Calculated properties

- V_As+H near the interface of Al2O3 and As-terminated In0.5Ga0.5As(001), interface 1 (Al2O3 on the upper As-terminated In0.5Ga0.5As(001) face), 1.1 Å into the In0.5Ga0.5As: HSE06 (remark: one site in one model; one charge is only metastable; the passivant doesn't stay bonded at the defect; its depth differs with its charge; this method missed its lab check) energy of the +4/+2 transition level relative to the valence-band edge of In0.5Ga0.5As -0.64 eV